With LDA, we obtain for tetragonal HfTiNbC<sub>3</sub> (I4mm, no. 107) a mean atomic volume of 11.0 A^3/atom.